Computed values

- CoRu3 in Immm: GGA-PBEsol (remark: doubtful: it relaxed to a cell whose proportions differ from the given one's by over 8%) magnetic moment 0.29 μ_B/atom
- Co2Ni3Pd2 in Cm: r²SCAN magnetic moment 0.98 μ_B/atom
- Li5CoSeO2 in P4/mmm: DD-r²SCANH magnetic moment 0.22 μ_B/atom
- MnPtSSe3 in Pm, 120-degree spiral spin configuration: optB86b-vdW magnetic moment 0.00 μ_B/atom
- Br4CsF2NaV in I-4m2: GGA-PBEsol magnetic moment 0.11 μ_B/atom
- AgFe4Hf in F-43m: DFT-LDA magnetic moment 0.91 μ_B/atom
- ordered TiW0.5Mo0.5Co4 in P3m1, +5.4% shear deformation between [0001] and [1-100]: r²SCAN (remark: doubtful) magnetic moment 0.96 μ_B/atom
- AlMnPt in P63/mmc: GGA-PBEsol magnetic moment 1.09 μ_B/atom
- ClFeKO6 in P312, P = 5 GPa: GGA-PBEsol magnetic moment 0.22 μ_B/atom
- CoIn2O6Pb in R3: rMS-RPBEl magnetic moment 0.30 μ_B/atom
- Ca2CrO4 in I4/mmm, +4.5% shear strain between [110] and [001]: optPBE-vdW magnetic moment 0.28 μ_B/atom
- RuFe2AlC in P4/mmm: optPBE-vdW magnetic moment 0.59 μ_B/atom
- CrIr3 in Pm-3m, -0.75% axial strain in the [111] direction: GGA-PBEsol magnetic moment 0.28 μ_B/atom
- Hf3Zr2MnGaSb2 in Amm2, spins alternating (100) planes: HSE magnetic moment 0.00 μ_B/atom
- GeLi2MnSe4 in I-42m, 120-degree spiral spin configuration: r²SCAN magnetic moment 0.00 μ_B/atom
- Al2CoRu in P4/mmm, with the lattice vectors of FeCoAl2: HLE17 magnetic moment 0.00 μ_B/atom